DFT results

| compound | space group | system | functional | result | measured |
|---|---|---|---|---|---|
| SnSiO4 | Cmmm | bismuth-for-silicon substitution, substituted fraction x = 1/4 | DFT-r2SCAN | cell parameter a 6.510 Å; unit cell dimension b 6.520 Å; c-axis lattice parameter 3.035 Å; ⟨d⟩ from the doped site to its 6 NNs 2.170 Å; per-atom volume change ΔV/V_0 8.996 % | - |
| TaNb3P4 | P1 | hafnium-for-tantalum substitution, substituted fraction x = 1/4 | DFT-r2SCAN | cell parameter a 4.733 Å; unit cell dimension b 6.199 Å; c-axis lattice parameter 9.466 Å; ⟨d⟩ from the doped site to its 6 NNs 2.585 Å; per-atom volume change ΔV/V_0 0.847 % | - |
| WCo2Al | P4/mmm | - | DFT-r2SCAN | cell parameter a 2.705 Å; c-axis lattice parameter 6.560 Å | - |
| Ca4IrO6 | R-3c | Hf substituting for Ca (6-fold site), 1 in 16 | DFT-r2SCAN | cell parameter a 9.335 Å; c-axis lattice parameter 11.16 Å; ⟨d⟩ from the doped site to its 6 NNs 2.108 Å; per-atom volume change ΔV/V_0 -0.542 % | - |
| Al4Zr2C5 | R-3m | - | DFT-r2SCAN | cell parameter a 3.341 Å; c-axis lattice parameter 41.00 Å | - |
| Nb2C | P-3m1 | - | DFT-r2SCAN | cell parameter a 3.132 Å; c-axis lattice parameter 4.982 Å | a = 3.122, c = 4.964 Å (Mo2C type) |
| Zr4MoIr3 | I4/mmm | - | DFT-r2SCAN | cell parameter a 4.695 Å; c-axis lattice parameter 12.96 Å | - |
| Y6ScGaN8 | P2/m | - | DFT-r2SCAN | cell parameter a 5.906 Å; unit cell dimension b 3.369 Å; c-axis lattice parameter 11.11 Å | - |
| MgIrAgIn | F-43m | - | DFT-r2SCAN | cell parameter a 6.481 Å; volumetric mass density 10.72 g/cc; avg. NN distance r_NN 2.806 Å; shortest nearest-neighbor distance 2.806 Å | - |
| Mg3TiTa3N8 | R-3m | - | DFT-r2SCAN | cell parameter a 6.097 Å; c-axis lattice parameter 15.23 Å | - |
| Ba2MgF6 | P-3m1 | - | DFT-HSE06 | cell parameter a 5.777 Å; c-axis lattice parameter 4.500 Å | - |
| Zr2TiIr2In3 | Amm2 | tantalum-for-zirconium substitution, substituted fraction x = 1/6 | DFT-r2SCAN | cell parameter a 3.200 Å; unit cell dimension b 12.91 Å; c-axis lattice parameter 7.424 Å; ⟨d⟩ from the doped site to its 12 NNs 2.992 Å; per-atom volume change ΔV/V_0 -0.934 % | - |
| VNi6In | P4/mmm | - | DFT-r2SCAN | cell parameter a 3.609 Å; c-axis lattice parameter 7.179 Å | - |
| In6Si6PTe17 | Cm | - | r2SCAN+D3(BJ) | cell parameter a 16.00 Å; unit cell dimension b 12.17 Å; c-axis lattice parameter 10.06 Å | - |
| Ba3ScPb2O9 | P-3m1 | cadmium-for-lead substitution, substituted fraction x = 1/4 | DFT-r2SCAN | cell parameter a 5.978 Å; c-axis lattice parameter 7.343 Å; per-atom volume change ΔV/V_0 -1.027 % | - |
| Ca2Au3Zn6 | P31m | - | DFT-r2SCAN | cell parameter a 7.714 Å; c-axis lattice parameter 4.106 Å | - |
| Zr3Ti2S10 | P-1 | bromine-for-sulfur substitution (site 2 of 5), substituted fraction x = 1/20 | r2SCAN+D3(BJ) | cell parameter a 3.579 Å; unit cell dimension b 6.880 Å; c-axis lattice parameter 13.68 Å; ⟨d⟩ from the doped site to its 3 NNs 2.777 Å; per-atom volume change ΔV/V_0 1.360 % | - |
| Mg3CdZn2O6 | Pmm2 | aluminum-for-zinc substitution (site 1 of 2), substituted fraction x = 1/8 | DFT-r2SCAN | cell parameter a 3.266 Å; unit cell dimension b 3.270 Å; c-axis lattice parameter 13.98 Å; ⟨d⟩ from the doped site to its 4 NNs 1.793 Å; per-atom volume change ΔV/V_0 -0.273 % | - |
| Sc2Fe3Al | P63/mmc | - | DFT-PBEsol | cell parameter a 4.949 Å; c-axis lattice parameter 7.985 Å; volumetric mass density 5.578 g/cc; avg. NN distance r_NN 2.553 Å; shortest nearest-neighbor distance 2.361 Å | - |
| Ca4MgAg | P4/mmm | lithium-for-silver substitution, substituted fraction x = 1/4 | DFT-r2SCAN | cell parameter a 3.827 Å; c-axis lattice parameter 13.71 Å; ⟨d⟩ from the doped site to its 8 NNs 3.315 Å; per-atom volume change ΔV/V_0 1.519 % | - |
| TaN | P-62m | Cu substituting for Ta (3-fold site), 1 in 18 | DFT-r2SCAN | cell parameter a 5.200 Å; c-axis lattice parameter 2.898 Å; ⟨d⟩ from the doped site to its 3 NNs 2.036 Å; per-atom volume change ΔV/V_0 -0.415 % | - |
| MgMoF6 | C2/m | S substituting for F (site 1 of 2), 1 in 24 | r2SCAN+D3(BJ) | cell parameter a 5.102 Å; unit cell dimension b 8.348 Å; c-axis lattice parameter 5.102 Å; ⟨d⟩ from the doped site to its 2 NNs 2.282 Å; per-atom volume change ΔV/V_0 4.425 % | - |
| Ag5InSn | C2/c | - | DFT-r2SCAN | cell parameter a 12.39 Å; unit cell dimension b 8.007 Å; c-axis lattice parameter 5.474 Å | - |
| TaNb5As2P4 | Cm | - | DFT-r2SCAN | cell parameter a 12.02 Å; unit cell dimension b 3.376 Å; c-axis lattice parameter 10.14 Å | - |